Calculated properties

Compound; Space group; System; Theory; Remark; Result
a Si dangling bond (backed by one Ge, one O and one Si) near the interface of HfO2/SiO2 on Si0.5Ge0.5(001) strained to Si; -; 0.4 Å into the Si0.5Ge0.5 from interface 4, the lower (001) face of Si0.5Ge0.5 against SiO2, total charge 0, reaction: Si-H + H2O → Si-OH + H2; r²SCAN+rVV10 + transition-state theory with a kT/h prefactor; "one path at one site in one model; the products have a lower arrangement; not checked against measurements"; "log10 of the reverse-reaction rate per second with zero-point vibrational energy correction, 125 °C -4.9; log10 of the reverse-reaction rate per second with zero-point vibrational energy correction, 400 °C 2.6"
amorphous Ga-Zn oxide (Ga:Zn = 1:2); -; "Zn atom (bonded to 5 O; 3.91 Å from the defect) at an O vacancy holding two H (charge +2; as one H on metal and a hydroxyl; the missing O was bonded to 1 Ga and 3 Zn; nearest metals Ga at 1.7 Å, Zn at 2.3 Å, Zn at 2.8 Å, Zn at 3.0 Å and Zn at 3.4 Å)"; HSE06 on r²SCAN geometries; "such values missed their lab check; a learned potential made the glass"; electric quadrupole interaction constant C_Q(⁶⁷Zn) -23.8 MHz
gaseous SnF4(CO); -; name: carbonyltetrafluorotin; CCSD(T)//ωB97X-D3(BJ); not checked against measurements; "vertical ionization potential 14.60 eV; vertical first electron affinity 0.89 eV; adiabatic electron affinity (anion is a weakly bound complex of fragments) 2.22 eV; vertical detachment energy of the anion (weakly bound fragments) 4.05 eV"
reactant complex of the gas-phase abstraction Ir(Me-amd)(CO)2 + Cl → Ir(CH3NC(CH2)NCH3)(CO)2 + HCl; -; "doublet; Me-amd: N,N'-dimethylacetamidinate"; r²SCAN-D4//ωB97X-D3(BJ); not checked against measurements; ΔH(298 K) relative to separated reactants -192.4 kJ mol⁻¹
Ge dangling bond back-bonded to three Ge atoms near the HfO2/Ge(001) interface; -; 0.6 Å into the Ge from interface 1, the upper (001) face of Ge against HfO2, total charge +1, reaction: Ge-H + H on an anion → bare Ge + H2; r2SCAN meta-GGA; "one path at one site in one model; an end point may not be fully relaxed; more than one step, with one saddle converged; the path dips below its end; only H's modes are counted; not checked against measurements"; "zero-point energy of the transition state minus that of the reactant state, with hydrogen -0.130 eV; ΔZPE of the forward barrier for D -0.092 eV; ΔE_ZPE,rev (H) -0.014 eV; ZPVE correction to the reverse reaction barrier with D -0.010 eV; zero-point energy contribution to ΔE of reaction, with hydrogen -0.116 eV; zero-point vibrational energy (ZPVE) correction to the energy of reaction, deuterium case -0.082 eV"
clean InP(110); -; "surface In atom (bonded to 3 P, and to C of the adsorbate; level with the adsorbate-free surface's top heavy atom) beside the adsorbed product of the step InMe3 → InMe2* + Me*, at a coverage of 0.68/nm²"; r²SCAN+rVV10; the product may have lower forms; "smallest bond length d(In–P) 2.59 Å; maximum bond distance r_max(In–P) 2.68 Å; In(surface)-C(adsorbate) bond distance 2.17 Å"
Mo3Si; Pm-3n; Ge migration by the vacancy mechanism, on Mo's site, paired with a vacancy of Mo; RPBE on r²SCAN geometries; "the same calculation in r2SCAN missed its lab check; an upper bound"; E_a for diffusion at constant c_v 1.51 eV
the reaction CH3CH2I* → C2H5* + I* on Mo(110) precovered with 5.3 I per nm²; -; 1.12 nm² cell; RPBE//rev-vdW-DF2; any barrier to entering the layer is left out; transition-state energy relative to the gas-phase reactant 1.30 eV
cubic La2O3; Ia-3; Pb on La's site, on the 8a site with 6 O neighbours at a mean 2.45 Å; r2SCAN meta-GGA; -; "Bader charge on Pb for defect charge state q = +1 2.04 e; Bader charge on Pb for defect charge state q = -1 1.30 e; Bader charge on Pb for defect charge state q = -2 0.77 e; Bader charge on Pb for defect charge state q = -3 0.20 e"
amorphous indium gallium zinc oxide with an atomic ratio of In:Ga:Zn = 2:1:3; -; O atom (bonded to 1 In and 3 Zn at 1.93 to 2.48 Å), pristine structure from quench run 6; HSE06 on r²SCAN geometries; "such values missed their lab check; a learned potential made the glass; the sign means little, as η is near 1"; NQCC C_Q for ¹⁷O 2.66 MHz
Ru; P63/mmc; ordered alloy with Li on 1 of 16 Ru sites, neutral Ru15Li cell of symmetry P-6m2; DFT (PBEsol); -; "average lattice constant a (per host unit cell) 2.687 Å; average lattice constant ⟨c⟩ in terms of the host cell 4.233 Å"
cubic AlAs; F-43m; (110) equi-biaxial tensile straining with free Poisson relaxation perpendicular to the plane; HSE06 on r²SCAN geometries; on a coarse k-mesh that may miss the band edges; bandgap at the r2SCAN peak stress 0.18 eV
amorphous In-Zn-O with In:Zn = 1:5; -; O atom (bonded to 1 In and 3 Zn at 1.88 to 2.30 Å), pristine structure from quench run 3; r2SCAN meta-GGA; "such values missed their lab check; a learned potential made the glass"; "NQCC C_Q for ¹⁷O 2.93 MHz; quadrupole asymmetry parameter η 0.78"
amorphous Si3N4 with 4.3 NH2 and 4.3 NH per nm²; -; etch step (*N)2(*NH)SiF + HCl(g) → (*N)2SiClF···*NH2 (HCl adding across the Si-N back bond (to *NH)), at the Si that starts bonded to F at 1.61, N at 1.70, N at 1.78 and N at 1.82 Å, 1.16 nm² cell; r²SCAN+rVV10; "this method missed its lab check on barriers; a barrierless path may exist; a higher saddle may lie on the way; its edge-sharing tetrahedra may be unusually reactive; one patch of a glass that a learned potential made; one site of one small amorphous model; other bonds change too; the surface is metastable, as it has a lower form"; "energy of the transition state with respect to the infinitely separated reactants 0.20 eV; backward barrier 2.56 eV"
isolated Ir adatom on Pt(111) under 3% biaxial tensile strain; -; -; transition-state theory on RPBE with PBEsol's prefactor; "not checked against measurements; functionals disagree on its spin"; "surface-diffusion hop rate per path, lowest-barrier direction, 25 °C 210 s⁻¹; surface-diffusion hop rate per path, lowest-barrier direction, 100 °C 24000 s⁻¹; surface-diffusion hop rate per path, lowest-barrier direction, 250 °C 5.3e+06 s⁻¹; surface-diffusion hop rate per path, lowest-barrier direction, 400 °C 1.1e+08 s⁻¹"
amorphous In-Zn-O with In:Zn = 1:3; -; "O atom (bonded to 4 Zn; 3.04 Å from the defect) at interstitial H (charge -1; as H on metal; nearest metals Zn at 1.6 Å, Zn at 1.9 Å, In at 2.2 Å, Zn at 3.0 Å and Zn at 3.1 Å)"; r2SCAN meta-GGA; "such values missed their lab check; a learned potential made the glass; usually not the lowest form at this charge"; "NQCC C_Q for ¹⁷O 2.27 MHz; quadrupole asymmetry parameter η 0.35"
Ni; Fm-3m; in tension along [111], other stresses relaxed; r2SCAN meta-GGA; -; "true axial stress σ_t under 1% tensile strain 3.55 GPa; true axial stress σ_t under 2.5% tensile strain 8.46 GPa; true axial stress σ_t under 5% tensile strain 15.6 GPa; true axial stress σ_t under 7.5% tensile strain 21.6 GPa; true axial stress σ_t under 10% tensile strain 26.3 GPa; true axial stress σ_t under 12.5% tensile strain 30.0 GPa"
F on O's site in amorphous InGaZnO4; -; at an O site originally bonded to Ga at 1.92 Å, Zn at 2.00 Å, Ga at 2.11 Å, In at 2.25 Å; r2SCAN meta-GGA; "a learned potential made the glass; not checked against measurements; one site in one model"; Fermi level, counted upwards from the conduction band minimum, at which the ion takes two electrons and parts into a neutral O vacancy and a distant ion (charge +1) 1.09 eV
adsorbate-free Ge(100) with buckled Ge-Ge dimers in a p(2×2) arrangement; -; "O atom (bonded to C, and to Ge of the surface; accepting an H bond from O) of intact adsorbed hexafluoroacetylacetone (enol), at a coverage of 0.78/nm²"; PBEsol ΔSCF on r²SCAN+rVV10 geometries; its lab check passed, but had no case like this; O 1s core ionization energy (relative to the vacuum level of the surface with no adsorbate, calibrated using one experimental peak) 536.55 eV
cubic AlMo3; Pm-3n; Ta diffusion via vacancies, Mo sublattice, paired with V_Mo, rich limits at the elemental references or the onset of spontaneous vacancy formation, other compounds not considered; RPBE on r²SCAN geometries; "the same calculation in r2SCAN missed its lab check; an upper bound; diffusion in real samples may be far faster"; "activation energy of diffusion with equilibrium vacancies, Mo-rich 6.35 eV; activation energy of diffusion with equilibrium vacancies, Al-rich 6.04 eV"
Mo interstitial in a-Al2SiO5; -; mean over the most stable site of each cell; DD-PBE0 on r²SCAN geometries; "not checked against measurements; a learned potential made the glass"; (3+/2+) defect level above the top of the valence band 3.31 eV
SiCl4* → SiCl3* + Cl* step on NbSi2(10-12) with Si termination and 9.1 Cl per nm² preadsorbed; -; cell cross-section 1.53 nm^2; harmonic transition-state theory on RPBE//rev-vdW-DF2; "the layer has a lower arrangement that the search missed; the barrier may be too high, as the path starts above the reactants' lowest state; the surface itself rearranges; counts from the reactant's rearranged layer; the top may be too high, as its layer is in a higher form than the reactant's; the search may have missed a lower arrangement of the layer; may include a further rebuilding of the surface; the barrier may be too low, as DFT didn't follow the whole path; may be too fast, as any rise to the separated fragments isn't counted"; base-10 logarithm of the reaction probability per incident gas molecule at 300 °C, if not blocked by the layer -30.3
surface reaction Hf(NH)I4* + H* ⟶ Hf(NH)I3* + HI* on the Hf/N-terminated HfN(100) slab; -; -; r²SCAN+rVV10//rev-vdW-DF2; "the same calculation in rev-vdW-DF2 missed its lab check; a much lower path may exist; the path's real top is probably higher; only an estimate, as no saddle converged; a reactant or product has no intact minimum"; energy barrier measured from the isolated adsorbed reactants 2.50 eV
the aqueous oxidation of the Ge-Ge bond of Ge(GeH3)2(OH)-GeH3 (a cluster model of germanium) by H2O2; -; 3 further explicit waters, etchant at 1 mol/L, an alternative to the lowest path found, multistep oxidation; PBE0-D3(BJ)/SMD//B3LYP-D4; "this method missed its lab check; ωB97M-V's barriers for Ge and SiGe are far above those from measured etch rates"; effective activation Gibbs energy at 25 °C (maximum rise above the lowest preceding minimum, reactants included) 153.2 kJ mol⁻¹